Computed values

Calculations on the step along [0001] on the (10-10) surface of Co [P63/mmc] (unreconstructed, terrace ending in a close pair of planes, one layer high, from the vicinal (6-1-50) surface with terraces 13.5 Å wide, lowest-energy edge termination in PBEsol, whose least coordinated atom is Co with 7 neighbours) with r2SCAN+rVV10 on rescaled PBEsol geometries (remark: this method missed its lab check) yield a step formation energy E$_{step}$ per unit cell along the step of 496 meV and a ledge energy per unit length of 123.8 meV/Å.

With DFT-PBEsol, we obtain for the step along [010] on the (100) surface of Pt [Fm-3m] (unreconstructed, one layer high, from the vicinal (301) surface with terraces 5.9 Å wide) (remark: the same calculation in r2SCAN+rVV10 missed its lab check) a step formation energy E$_{step}$ per unit cell along the step of 287 meV and a ledge energy per unit length of 73.2 meV/Å.